Calculated properties

hexagonal AsBa (P6̄m2) by PET-OMAD-S (machine-learned potential) → shear modulus (Hill average) 14.54 GPa, Young's modulus (Hill average) 37.87 GPa, elastic constant C11 59.99 GPa, elastic constant C12 36.68 GPa, elastic constant C13 16.66 GPa, elastic constant C33 41.06 GPa
Rh3NiGa2 (P-3m1) by PET-OMat-S (machine-learned potential) → shear modulus (Hill average) 76.78 GPa, Young's modulus (Hill average) 203.6 GPa, elastic constant C11 320.7 GPa, elastic constant C12 150.5 GPa, elastic constant C13 118.5 GPa, elastic constant C33 340.4 GPa